Computed values

Ag6Bi2SC4O16 (Fd-3); MACE-MPA-0 (machine-learned potential); formation energy from the elements: -1.03 eV atom⁻¹